Calculated properties

formula	space group	case	functional	remark	result
amorphous In-Ga oxide (In:Ga = 1:1)	-	In atom (neighbours O at 2.04, 2.14, 2.17 and 2.51 Å; H at 1.73 Å; nearest metal Ga at 3.22 Å; 1.73 Å from the defect) at an O vacancy holding two H (charge 0; as two H on metals; the missing O was bonded to 2 In and 1 Ga; nearest metals Ga at 1.7 Å, In at 2.2 Å, In at 2.2 Å, In at 3.6 Å and Ga at 3.7 Å)	HSE06 on r2SCAN geometries	such values missed their lab check, which had only other elements; a learned potential made the glass	quadrupole coupling C_Q of ¹¹⁵In -461 MHz; field-gradient asymmetry η 0.23
Al3Ti	I4/mmm, No. 139	dissolved Sc, chemical potentials bounded by the elemental phases or spontaneous vacancy formation, competing compounds not considered	optB86b-vdW on r2SCAN geometries	the same calculation in r2SCAN missed its lab check; this route is in doubt	equilibrium activation energy of diffusion by Al vacancies, from its most stable site (Ti-rich) 2.81 eV; equilibrium activation energy of diffusion by Al vacancies, from its most stable site (Al-rich) 5.17 eV
the reaction HCOOH* → COOH* + H* on Ir(111) precovered with 7.8 Cl per nm²	-	1.03 nm² cell	rev-vdW-DF2	the layer rearranges into a higher form than its reference, and a lower one may exist; the search may have missed a lower arrangement of the layer	C-H distance in the transition state (breaking bond) 1.19 Å; magnitude of the transition state's imaginary frequency (rigid slab) 114 cm-1; net Bader charge on the adsorbate in the transition state 0.01 e; zero-point correction to the forward barrier -0.07 eV
oxygen interstitial (O_i) in amorphous Ga-Zn oxide with Ga:Zn = 1:2	-	at a site where it rests at charge 0 as a peroxide ion, with O bonded to Zn at 1.96 Å, Ga at 1.98 Å, and O bonded to Ga at 1.89 Å, Zn at 2.08 Å, Fermi level at the conduction band minimum, against ½O2	r2SCAN	a learned potential made the glass; not checked against measurements, and a related check on crystals missed; one site in one model; the holes would rather be in the valence band	formation energy (charge 0) 0.99 eV
clean Mo(110)	-	surface Mo atom (bonded to 10 Mo, and to C of the adsorbate; 0.1 Å above the adsorbate-free surface's top heavy atom) beside intact adsorbed HCHO, surface concentration Γ = 0.89 nm⁻²	RPBE ΔSCF on r2SCAN+rVV10 geometries	-	core-level Mo 3d5/2 binding energy (from the Fermi level, calibrated to one measured line) 227.76 eV; core-level Mo 3d5/2 binding-energy shift (relative to the substrate's own line) -0.14 eV
amorphous In-Ga mixed oxide with a molar In-to-Ga ratio of 1:2	-	O atom (bonded to 1 In and 2 Ga; to 2 In and 1 Ga without the defect; 3.35 Å from the defect) at interstitial H (charge -1; as a hydroxyl; nearest metals Ga at 2.5 Å, In at 2.7 Å, Ga at 3.1 Å, In at 3.2 Å and Ga at 3.2 Å)	LAK on r2SCAN geometries	such values missed their lab check; a learned potential made the glass; the structure isn't a minimum in HSE06; metals trap two of the electrons, and in HSE06 such forms are almost never as stable as charge +1; includes a lasting rearrangement of the glass	quadrupole coupling C_Q of ¹⁷O 5.11 MHz
amorphous Ga-Zn mixed oxide with a molar Ga-to-Zn ratio of 5:1	-	Ga atom (bonded to 4 O; to 5 O without the defect; 3.14 Å from the defect) at interstitial H (charge +1; as a hydroxyl; nearest metals Ga at 2.4 Å, Ga at 2.5 Å, Ga at 2.7 Å, Ga at 3.1 Å and Ga at 3.4 Å)	r2SCAN	such values missed their lab check; a learned potential made the glass; includes a lasting rearrangement of the glass	quadrupole coupling C_Q of ⁷¹Ga 33.4 MHz; field-gradient asymmetry η 0.30
bond-breaking step Si(CH3)3* → Si(CH3)2* + CH3* on η2-CuAl(001) (b < c < a) terminated in Al/Cu	-	-	RPBE//rev-vdW-DF2	not checked against measurements	reaction energy (each species adsorbed separately) -0.07 eV
α-Al2O3	R-3c, No. 167	hafnium–vacancy complex (Hf_Al–V_O), charge 0, spin 1/2, about C1 symmetry, nucleus: Al with 5 O at 1.85 to 2.00 Å, 3.15 Å from the atom with the most spin	r2SCAN on HSE06 geometries	the isotropic part lacks core polarization	isotropic ²⁷Al hyperfine coupling a -56.7 MHz; axial ²⁷Al hyperfine coupling b (A∥ = a + 2b) -2.79 MHz
gaseous GaFBr	-	name: bromofluorogallium	binary-encounter-Bethe (BEB) theory on G0W0 levels//ωB97X-D3(BJ)	not checked against measurements	total electron-impact ionization cross section at 70 eV 8.13 Å²; total electron-impact ionization cross section at 100 eV 8.00 Å²; total electron-impact ionization cross section at 200 eV 6.65 Å²; total electron-impact ionization cross section at 500 eV 4.20 Å²; total electron-impact ionization cross section at 1000 eV 2.67 Å²
F diffusion along the coincidence interface of Cu(111) with N-terminated TiN(111)	-	matched at 4:3 surface cells, rotated by 30°, TiN strained by -2.4% and -2.4%	r2SCAN	this method missed its lab check; an idealized interface	activation energy including any defect formation (along [-101]) 0.70 eV; activation energy including any defect formation (along [1-21]) 0.70 eV
bare bixbyite In2O3(111)	-	Si atom (bonded to N and 3 C) of intact adsorbed SiMe3(NMe2), coverage 0.56 per nm²	r2SCAN ΔSCF on r2SCAN+rVV10 geometries	its lab check passed, but had no case like this	core-level Si 2p3/2 binding energy (from the vacuum level of the adsorbate-free surface, calibrated to one measured line) 106.30 eV
defect complex of an oxygen vacancy and an added nitrogen atom near the a-Al2O3/a-InGa3Zn2O8 heterointerface	-	5.2 angstroms inside the Al2O3 (amorphous) from interface 1	HISS	one site in one model; a lower structure may be missing; the defect moves or rebonds away from this site; includes a wider rearrangement of the stack; not checked against measurements	binding energy (positive if bound) relative to a free N atom (Fermi level at the VBM of amorphous InGa3Zn2O8) 8.80 eV; binding energy (positive if bound) relative to a free N atom (Fermi level at mid-gap of amorphous InGa3Zn2O8) 3.08 eV
α-quartz SiO2	P3221	Hf on Si's site next to S on O's site, charge +1, spin 1/2, about C1 symmetry, nucleus: Hf with 5 O at 1.89 to 2.54 Å and 1 S at 2.74 Å, part of the defect, 2.74 Å from the atom with the most spin	PBEsol on HSE06 geometries	the isotropic part lacks core polarization	isotropic ¹⁷⁷Hf hyperfine coupling a -16.5 MHz; axial ¹⁷⁷Hf hyperfine coupling b (A∥ = a + 2b) -0.32 MHz
one Pb atom on free-standing monolayer 1H-MoTe2 with two Te vacancies, one in each face and as close as they can be	-	-	RPBE on r2SCAN+rVV10 geometries	the same calculation in r2SCAN+rVV10 missed its lab check	binding energy (at its deepest site, against the free atom, positive if bound) 2.23 eV; energy relative to the free atom (at the transition state for passing through) -0.99 eV; energy relative to an adatom on the pristine sheet (at its deepest site) -1.58 eV; energy relative to an adatom on the pristine sheet (at the transition state for passing through) -0.34 eV
amorphous In-Zn mixed oxide with a molar In-to-Zn ratio of 2:1	-	O atom (of a hydroxyl; neighbours In at 2.25 Å (which has 5 O), In at 2.29 Å (6 O), In at 2.32 Å (6 O); H at 0.971 Å; 0.97 Å from the defect) at interstitial H (charge +1; as a hydroxyl; nearest metals Zn at 2.4 Å, In at 2.6 Å, Zn at 2.8 Å, In at 2.9 Å and In at 2.9 Å)	r2SCAN with half a core hole	such values missed their lab check; a learned potential made the glass	shift of the onset of the O K-edge absorption (relative to the same atom without the defect) 2.41 eV; shift of the centroid of the O K-edge absorption (relative to the same atom without the defect) 1.71 eV